DFT results

Formula  Theory  Remark  Adsorption energy at the step foot, relative to the free atom (negative = bound) [eV]
lone In adatom at a step of Nb(110) whose edge runs along a close-packed row  GGA-PBEsol  the same calculation in r2SCAN+rVV10 missed its lab check on metal adatoms  -3.859